DFT results

At the r²SCAN molecular dynamics level, a knocked-on gallium atom in GaP [F4̄3m, cubic] (144-atom simulation box at 0 K, individual trajectory at recoil energy 13.1 eV, 4 bonded P neighbours, impulse along [0.27 -0.77 1] at 48° to the direction towards one of them, Ga atom 3.8 Å forward along the recoil axis and 0.9 Å off it) shows a recoil atom kinetic energy after 6.77 fs of 12.36 eV, a recoil atom kinetic energy after 8.69 fs of 11.94 eV, a recoil atom kinetic energy after 12.65 fs of 10.94 eV, a recoil atom kinetic energy after 18.93 fs of 9.50 eV, a recoil atom kinetic energy after 25.66 fs of 8.36 eV and a recoil atom kinetic energy after 40.69 fs of 5.68 eV. According to r²SCAN molecular dynamics, a knocked-on sulfur atom in WS₂ (2H polytype, bonded to 3 W, 168-atom cell at 0 K, r2SCAN+rVV10 lattice, recoil about 3° off [112̄0] and 47° from a bonded neighbour, impact parameter 0.2 Å to the S atom 3.2 Å ahead, single trajectory at 24.8 eV recoil energy) has a recoil atom kinetic energy after 39.26 fs of 4.69 eV, a recoil atom kinetic energy after 58.48 fs of 0.57 eV, a recoil atom kinetic energy after 89.48 fs of 0.42 eV, a recoil atom kinetic energy after 131.27 fs of 2.03 eV, a recoil atom kinetic energy after 198.7 fs of 0.87 eV and a recoil atom kinetic energy after 294.83 fs of 0.60 eV.